First-principles data

Q: What does optB86b-vdW on r2SCAN geometries give for vacancy-assisted platinum migration in nickel monoaluminide (space group Pm-3m) (on Al's site, paired with a vacancy of Al, rich limits set by the pure elements or spontaneous vacancies, ignoring other compounds) (remark: the same calculation in r2SCAN missed its lab check; an upper bound; diffusion in real samples may be far faster)?
A: The activation energy of diffusion with equilibrium vacancies, Ni-rich is 2.59 eV and the activation energy of diffusion with equilibrium vacancies, Al-rich is 3.66 eV.

Task: estimate the DFT-r2SCAN result for vacancy-assisted manganese migration in ruthenium monoaluminide (space group Pm-3m) (on Ru's site, paired with a vacancy of Ru, rich limits set by the pure elements or spontaneous vacancies, ignoring other compounds) (remark: this method missed its lab check; an upper bound; diffusion in real samples may be far faster).
Answer: activation energy of diffusion with equilibrium vacancies, Ru-rich 3.93 eV and activation energy of diffusion with equilibrium vacancies, Al-rich 2.51 eV